First-principles data

* bare W(110), reaction [C5H7O2]* + MoCp2H2 → H* + [C5H7O2]MoH(C5H5)2* (MoCp2H2 = bis(cyclopentadienyl)dihydridomolybdenum) at a full inhibitor layer of acetylacetone (enol) (bound by Hacac → C5H7O2* + ½ H2; 2.7 per nm²), 1.48 nm² cell: optB88-vdW//r²SCAN+rVV10 (remark: not checked against measurements; from a constrained structure, not a true saddle) transition-state energy (relative to the separated reactants) 4.88 eV, activation barrier (from the adsorbed state) 5.56 eV